Task: estimate the r²SCAN+rVV10 result for ErCCl (C2/m).
Answer: in-plane averaged ωp 5.00 eV

Task: estimate the r²SCAN+rVV10 result for Co2TaTe2 (Pnma).
Answer: in-plane averaged ωp 3.95 eV